When BSiSbN4 in R3 is calculated with MACE-MPA-0 (machine-learned potential), the C11 is 243.9 GPa, the C12 is 96.16 GPa, the C13 is 67.74 GPa, the C33 is 194.6 GPa and the C44 is -1.97 GPa.
When TiZrAs in I4/mmm (under an applied pressure of 5 GPa) is calculated with r2SCAN meta-GGA, the ΔV/V0 is -3.200 %.
We ran PET-MAD-S 1.6 (machine-learned potential) on LaFrO2 in P6_3/mmc and found that its volume per atom is 22 Å³/atom.
We ran DFT (PBEsol) on Mo6Ta4TiZr in C2/m (under an applied pressure of 7.5 GPa) (remark: without LO-TO splitting) and found that its top zone-centre optical mode is 272 cm-1.
We ran HSE06 hybrid DFT on TiVSi in P4/nmm (remark: doubtful: it includes the strain energy of another functional's geometry) and found that its formation enthalpy is -0.4 eV atom⁻¹.
We ran DFT-LDA on CoI3 in R-3 (under an applied pressure of 6 GPa) and found that its volume per atom is 24 Å³/atom.
We ran PBE0-1/3+SOC on Pb2RaBaF8 in P4/mmm and found that its transverse wave speed cT in a polycrystalline solid is 1.889 km/s and its Debye temperature (elastic) is 236.6 K.
We ran PBEsol+D3(BJ) on CdLiCsTe2 in I-4m2 and found that its formation enthalpy is -0.9 eV atom⁻¹.
When SrLi4Sb2 in R-3m is calculated with DFT (PBEsol), the conduction-band effective mass is 0.35 m₀.
We ran HSE06 hybrid DFT on FeCsF6 in R-3m and found that its volume per atom is 18 Å³/atom.
When ZnMgS2 in P-4m2 is calculated with r2SCAN meta-GGA, the volume per atom is 21 Å³/atom.
When GaAgZr4 in I422 (ε = -2.4% along [100], all other strain components zero) is calculated with DFT-LDA, the density of states within about 0.2 eV of the Fermi energy is 1.129 states/eV per atom.
When Sn2Mg2P3Sb in C2 is calculated with HSE06 hybrid DFT, the theoretical electronic band gap is 1.5 eV.
We ran HSE06 hybrid DFT on HgLi2GeS2Te2 in Fmm2 (remark: without LO-TO splitting) and found that its top zone-centre optical mode is 387 cm-1.
When Ag3PS4 (silver tetrathiophosphate) in P-43m ((111) in-plane biaxial strain of +1%) is calculated with r2SCAN meta-GGA, the ΔE vs. the undeformed cell is 0.941 meV/atom and the mean in-plane stress (negative in compression) is 0.694 GPa.
We ran DFT-LDA on B6P2AsSb3 in P3m1 (-0.8% biaxial strain in the (10-10) plane) and found that its volume per atom is 15 Å³/atom.
When Cd2MnI5Cl in Cm (-3% uniaxial strain along [100]) is calculated with MVS, the maximum atom-resolved spin moment is 4.508 Bohr magnetons.
We ran TM on AlB2-type scandium diboride ((0001) in-plane biaxial strain of -1.6%) and found that its density of states within about 0.2 eV of the Fermi energy is 0.306 states/eV per atom, its average electron speed at the Fermi level is 6.225 10⁵ m/s, its ΔE vs. the undeformed cell is 9.300 meV/atom and its mean in-plane stress (negative in compression) is -8.839 GPa.
When FeCrW2 in Fm-3m is calculated with WC (remark: doubtful), the average electron speed at the Fermi level is 2.323 10⁵ m/s.
When Pd2MgBa in R-3m is calculated with DFT (PBEsol), the C13 is 22.41 GPa, the C33 is 73.76 GPa, the C44 is 14.93 GPa, the isotropic Poisson ratio (VRH) is 0.280, the polycrystalline longitudinal sound velocity is 3.373 km/s and the transverse wave speed cT in a polycrystalline solid is 1.866 km/s.
We ran EAM (force field) on L21 AlNi2Ta ((001) in-plane biaxial strain of -0.5%) and found that its volume per atom is 14 Å³/atom.
We ran WC on Cr3VB2 in Fmm2 (under uniaxial strain of +1.6% in the [001] direction) and found that its density of states within about 0.2 eV of the Fermi energy is 0.835 states/eV per atom.
When beta-SrGeP2O8 (under uniaxial strain of +0.5% in the [010] direction) is calculated with DFT (PBEsol), the ΔE vs. the undeformed cell is 0.208 meV/atom and the σ_uniaxial (tensile > 0) is 1.091 GPa.
We ran DFT (PBEsol) on Al2Cu2ZrY in P-6m2 (remark: without LO-TO splitting) and found that its top zone-centre optical mode is 324 cm-1.